First-principles data

Q: What does LDA on r2SCAN+rVV10 geometries give for a t-ZrO2 (101) slab in vacuum (P42/nmc, 6 cation layers) (indexed on a 3.6 × 3.6 × 5.2 Å cell, bare, doped with 1 Nb for Zr and 1 N for O per 45 Å² cell, dopants in the middle layers) (remark: not checked against measurements)?
A: The solution energy (taking up monoclinic NbON and giving off monoclinic ZrO2) is 0.705 eV per Nb and the magnitude of the change on doping in the vacuum-level step is 0.06 eV.